Simulation summary

[SevenNet-0 (machine-learned potential)] Sr2MgSn2O7 [P-421m, No. 113]: lowest Γ-point phonon frequency excluding acoustic modes (imaginary reported as negative) = -65.35 cm⁻¹
[GFN1-xTB (tight binding)] ordered Sn0.125Ge0.125Si0.75 [P-42m, No. 111]: lowest Γ-point phonon frequency excluding acoustic modes (imaginary reported as negative) = 61.84 cm⁻¹
[PBE] GeHf2O6 [C222, No. 21]: lowest Γ-point phonon frequency excluding acoustic modes (imaginary reported as negative) = -28.86 cm⁻¹, mean high-frequency relative permittivity = 2.631, orientationally averaged refractive index in the long-wavelength limit = 1.622
[PBE] anatase TiO2, ε_biax = +3% in the (001) plane, all other strains zero: lowest Γ-point phonon frequency excluding acoustic modes (imaginary reported as negative) = -123.1 cm⁻¹, mean high-frequency relative permittivity = 6.782, orientationally averaged refractive index in the long-wavelength limit = 2.604, birefringence (ne − no) = -0.056 [measured: unstrained TiO2 (anatase, I41/amd): electronic permittivity 6.25 (single crystal, from square of refractive index), refractive index 2.52 (powder, pigment), size of the birefringence 0.073 (at 589 nm, uniaxial negative)]
[PET-OMat-S (machine-learned potential)] La2Cu2ZnSn [Pc]: lowest Γ-point phonon frequency excluding acoustic modes (imaginary reported as negative) = 33.03 cm⁻¹
[LDA] antifluorite K2PtBr6, biaxial ε∥ = +1.5%, (001) plane: lowest Γ-point phonon frequency excluding acoustic modes (imaginary reported as negative) = -38.32 cm⁻¹
[PET-MAD-S 1.6 (machine-learned potential)] CuAlSn2P4 [I-4, No. 82]: lowest Γ-point phonon frequency excluding acoustic modes (imaginary reported as negative) = 88.70 cm⁻¹
[GFN1-xTB (tight binding)] WMoS4 [P-6m2] (remark: doubtful: it relaxed to a cell whose proportions differ from the given one's by over 8%): lowest Γ-point phonon frequency excluding acoustic modes (imaginary reported as negative) = 22.70 cm⁻¹